Computed values

HSE06 hybrid DFT run on α-quartz SiO2 in P3221, C on O's site, charge +1, spin 1/2, about C1 symmetry, nucleus: O with 1 C at 1.38 Å and 1 Si at 1.67 Å, 1.38 Å from the atom with the most spin (remark: this charge is never the stable one) finished: spin-up minus spin-down p occupation in the atom's PAW sphere = 0.108 electrons